{"compound": "polar orthorhombic (Pca21) Hf0.5Zr0.5O2 with C on 12.5% of the cation sites", "system": "stress-free, one quasi-random Hf14Zr14C4O64 cell", "method": "r2SCAN+rVV10", "mean Born effective charge of C [e]": 2.55, "mean Born effective charge of Hf [e]": 5.13, "mean Born effective charge of Zr [e]": 5.20, "mean Born effective charge of O [e]": -2.42}
{"compound": "HfO2:C (Pca2₁, C on 3.12% of cation sites)", "system": "no applied stress, one SQS realization with cell contents Hf31CO64", "method": "r2SCAN+rVV10", "mean Born effective charge of C [e]": 2.53, "mean Born effective charge of Hf [e]": 5.18, "mean Born effective charge of O [e]": -2.55}
{"compound": "tetragonal P42/nmc ZrO2 with C substituting 6.25% of the cations", "system": "no applied stress, one SQS realization with cell contents Zr30C2O64", "method": "r2SCAN+rVV10", "remark": "the tetragonal cell is distorted, and is tetragonal only on average", "mean Born effective charge of C [e]": 2.61, "mean Born effective charge of Zr [e]": 5.37, "mean Born effective charge of O [e]": -2.60}